Computed values

We ran r²SCAN+rVV10 on the reaction Ge2H6 → Ge2H5* + H* (with the H going to the surface's O, opening one of the surface's Si-O bonds) on dried non-crystalline SiO2 featuring exposed, strained Si sites and free OH groups at an areal density of 1.4 nm⁻² (supercell area of 1.45 nm²) (remark: one patch of a glass that a learned potential made; the slab has a lower form) and found that its H-O distance at the transition state (a bond that the reaction forms) is 1.33 Å, its Ge-Si distance at the transition state (a bond that the reaction forms) is 2.64 Å, its Ge-H distance at the transition state (a bond that the reaction breaks) is 1.79 Å, its O-Si distance at the transition state (a bond that the reaction breaks) is 1.95 Å and its lower bound on the transition state's imaginary frequency is 1067 cm-1.
When the reaction C3H7O* + H2 → iPrOH + H* at a full inhibitor layer of isopropanol (bound by iPrOH + OH* → C3H7O* + H2O; 3.6 per nm²) on a-Al2O3 with a surface OH coverage of 7.2 per nm² (supercell area of 1.11 nm²) is calculated with r²SCAN+rVV10 (remark: one patch of a glass that a learned potential made; the slab has a lower form), the H-O distance at the transition state (a bond that the reaction forms) is 1.30 Å, the H-Al distance at the transition state (a bond that the reaction forms) is 1.76 Å, the H-H distance at the transition state (a bond that the reaction breaks) is 0.91 Å, the O-Al distance at the transition state (a bond that the reaction breaks, shorter of two) is 1.81 Å, the O-Al distance at the transition state (a bond that the reaction breaks, longer of two) is 3.17 Å and the lower bound on the transition state's imaginary frequency is 321 cm-1.